First-principles data

gas-phase dissociative electron attachment e⁻ + Pd(OH)(dmap) → Pd(dmap)⁻ (rearranged) + OH, dmap: 1-dimethylamino-2-propoxo; PBE0-D3(BJ)//ωB97X-D3(BJ) (remark: not checked against measurements); thermodynamic threshold (T = 0 K) 2.14 eV
e⁻ + Pd(OH)(N,N'-dimethylacetamidinate) → Pd(OH) + rearranged N,N'-dimethylacetamidinate⁺ + 2 e⁻ in the gas phase, Me-amd: N,N'-dimethylacetamidinato; B2GP-PLYP-D3(BJ)//ωB97X-D3(BJ) (remark: not checked against measurements); thermodynamic threshold (T = 0 K) 11.12 eV
gas-phase dissociative ionization e⁻ + YEt2(OH) → YEt(OH)⁺ (rearranged) + C2H5 + 2 e⁻; ωB97M-V//ωB97X-D3(BJ) (remark: not checked against measurements); thermodynamic threshold (T = 0 K) 8.02 eV
the gas-phase ion-pair formation e⁻ + GaMe(OSiMe3) → Ga(OSiMe3)⁺ + CH3⁻ + e⁻; CCSD(T)//ωB97X-D3(BJ) (remark: not checked against measurements); thermodynamic threshold (T = 0 K) 9.64 eV
the gas-phase dissociative ionization e⁻ + Hf(SiCl3)(NMe2)3 → Hf(NMe2)3 + SiCl3⁺ + 2 e⁻; PBE0-D3(BJ)//ωB97X-D3(BJ) (remark: not checked against measurements); thermodynamic threshold (T = 0 K) 11.45 eV
gas-phase dissociative electron attachment e⁻ + Sb(SiMe3)Cl2 → SbCl2 + SiMe3⁻; CCSD(T)//ωB97X-D3(BJ) (remark: not checked against measurements); thermodynamic threshold (T = 0 K) 1.63 eV
gas-phase dissociative ionization e⁻ + Cr(CO)4(CNMe) → Cr(CO)4 + CNMe⁺ + 2 e⁻, CNMe: methyl isocyanide; PBE0-D3(BJ)//ωB97X-D3(BJ); thermodynamic threshold (T = 0 K) 13.14 eV
the gas-phase dissociative ionization e⁻ + Mo(MeCp)(NO) → Mo(MeCp) + NO⁺ + 2 e⁻; CCSD(T)//ωB97X-D3(BJ) (remark: not checked against measurements; some of this molecule's thresholds have a large triples correction; a ground state's spin is unsure; spin-contaminated); thermodynamic threshold (T = 0 K) 12.86 eV
gas-phase ion-pair formation e⁻ + As(OH)(OiPr)2 → As(OH)(OiPr)⁻ + OiPr⁺ (rearranged) + e⁻; ωB97M-V//ωB97X-D3(BJ) (remark: not checked against measurements); thermodynamic threshold (T = 0 K) 8.10 eV
the gas-phase ion-pair formation e⁻ + Nb(O)H(OiPr)2 → Nb(O)H(OiPr)⁻ + OiPr⁺ (rearranged) + e⁻; PBE0-D3(BJ)//ωB97X-D3(BJ) (remark: not checked against measurements; a ground state's spin is unsure); thermodynamic threshold (T = 0 K) 9.32 eV
gas-phase dissociative ionization e⁻ + MnCp(CO)(NCMe) → Mn(CO)(NCMe) + Cp⁺ + 2 e⁻, NCMe: acetonitrile; ωB97M-V//ωB97X-D3(BJ) (remark: not checked against measurements; a ground state's spin is unsure; spin-contaminated); thermodynamic threshold (T = 0 K) 11.38 eV
the gas-phase dissociative ionization e⁻ + Mo(CO)5(py) → Mo(CO)5⁺ + pyridine + 2 e⁻, py: pyridine; ωB97M-V//ωB97X-D3(BJ) (remark: not checked against measurements; far from the other functionals); thermodynamic threshold (T = 0 K) 9.20 eV
gas-phase dissociative electron attachment e⁻ + ScH(NEtMe)2 → ScH(NEtMe) + NEtMe⁻; r2SCAN-D4//ωB97X-D3(BJ) (remark: not checked against measurements); thermodynamic threshold (T = 0 K) 3.09 eV
electron-induced dipolar dissociation of gaseous ReO₂F₃ into F⁻ and ReO₂F₂⁺; CCSD(T)//ωB97X-D3(BJ) (remark: not checked against measurements; some of this molecule's thresholds have a large triples correction); thermodynamic threshold (T = 0 K) 10.04 eV
gas-phase dissociative electron attachment e⁻ + TeCl(NEt2) → TeCl + NEt2⁻; ωB97M-V//ωB97X-D3(BJ) (remark: not checked against measurements); thermodynamic threshold (T = 0 K) 1.24 eV
gas-phase dissociative ionization e⁻ + Zr(SMe)4 → Zr(SMe)3 + SMe⁺ (rearranged) + 2 e⁻; ωB97M-V//ωB97X-D3(BJ) (remark: not checked against measurements); thermodynamic threshold (T = 0 K) 11.50 eV
gas-phase dipolar dissociation e⁻ + Cr(CO)₅(NH₃) → Cr(CO)₅⁻ + NH₃⁺ + e⁻; PBE0-D3(BJ)//ωB97X-D3(BJ) (remark: not checked against measurements); thermodynamic threshold (T = 0 K) 9.03 eV
gas-phase dissociative ionization e⁻ + InMe2(nBu) → InMe2⁺ + nBu + 2 e⁻; CCSD(T)//ωB97X-D3(BJ) (remark: not checked against measurements); thermodynamic threshold (T = 0 K) 8.45 eV
the gas-phase dissociative ionization e⁻ + MnCp(CO)(CNMe) → MnCp(CO) + CNMe⁺ + 2 e⁻, CNMe: methyl isocyanide; PBE0-D3(BJ)//ωB97X-D3(BJ) (remark: not checked against measurements; a ground state's spin is unsure); thermodynamic threshold (T = 0 K) 12.33 eV
gas-phase dissociative electron attachment e⁻ + CrO2(OiPr)2 → CrO2(OiPr)⁻ + OiPr; r2SCAN-D4//ωB97X-D3(BJ) (remark: not checked against measurements; the double hybrid and the other functionals disagree); thermodynamic threshold (T = 0 K) 1.29 eV
gas-phase dissociative ionization e⁻ + Sn(dmae)2 → Sn(dmae)⁺ + dmae + 2 e⁻, dmae: 2-dimethylaminoethoxo; PBE0-D3(BJ)//ωB97X-D3(BJ) (remark: not checked against measurements); thermodynamic threshold (T = 0 K) 9.18 eV
gas-phase dissociative ionization e⁻ + Sn(hmds)(OH) → Sn(hmds) + OH⁺ + 2 e⁻, hmds: bis(trimethylsilyl)amido; r2SCAN-D4//ωB97X-D3(BJ) (remark: not checked against measurements); thermodynamic threshold (T = 0 K) 16.94 eV
the gas-phase dissociative ionization e⁻ + VCl3(OEt) → VCl2(OEt) + Cl⁺ + 2 e⁻; CCSD(T)//ωB97X-D3(BJ) (remark: not checked against measurements; some of this molecule's thresholds have a large triples correction); thermodynamic threshold (T = 0 K) 16.18 eV
gas-phase dissociative electron attachment e⁻ + Te(OH)(OtBu) → Te(OH)⁻ + OtBu; r2SCAN-D4//ωB97X-D3(BJ) (remark: not checked against measurements); thermodynamic threshold (T = 0 K) 0.58 eV
gas-phase dissociative ionization e⁻ + Zn(SMe) → Zn + SMe⁺ (rearranged) + 2 e⁻; CCSD(T)//ωB97X-D3(BJ) (remark: not checked against measurements); thermodynamic threshold (T = 0 K) 8.83 eV
the gas-phase dissociative ionization e⁻ + WF6(thf) → WF5(thf)⁺ + F + 2 e⁻, thf: tetrahydrofuran; ωB97M-V//ωB97X-D3(BJ) (remark: not checked against measurements); thermodynamic threshold (T = 0 K) 11.46 eV
reaction (SiCl₃)₂O(g) + e⁻ → SiCl₃OSiCl₂⁺(g, rearranged) + Cl⁻(g) + e⁻, parent molecule: hexachlorodisiloxane; CCSD(T)//ωB97X-D3(BJ) (remark: not checked against measurements); thermodynamic threshold (T = 0 K) 8.45 eV
gas-phase ion-pair formation e⁻ + MnCp(CO)2(OH2) → MnCp(CO)(OH2)⁻ (as loosely held pieces) + CO⁺ + e⁻; ωB97M-V//ωB97X-D3(BJ) (remark: not checked against measurements; the double hybrid and the other functionals disagree; spin-contaminated); thermodynamic threshold (T = 0 K) 14.71 eV
e + NbF₅(THF) → NbF₄(THF) + F⁻ (dissociative attachment, gas phase), thf: tetrahydrofuran; PBE0-D3(BJ)//ωB97X-D3(BJ) (remark: not checked against measurements); thermodynamic threshold (T = 0 K) 2.07 eV
gas-phase ion-pair formation e⁻ + SnH3(NHtBu) → SnH3⁻ + NHtBu⁺ (rearranged) + e⁻; CCSD(T)//ωB97X-D3(BJ) (remark: not checked against measurements); thermodynamic threshold (T = 0 K) 6.11 eV
gas-phase dissociative ionization e⁻ + GeCl(NMe2)2 → GeCl(NMe2) + NMe2⁺ (rearranged) + 2 e⁻; r2SCAN-D4//ωB97X-D3(BJ) (remark: not checked against measurements); thermodynamic threshold (T = 0 K) 6.89 eV
gas-phase ion-pair formation e⁻ + FeCpMe(CO)2 → FeMe(CO)2⁺ + Cp⁻ + e⁻; ωB97M-V//ωB97X-D3(BJ) (remark: not checked against measurements; a ground state's spin is unsure); thermodynamic threshold (T = 0 K) 8.65 eV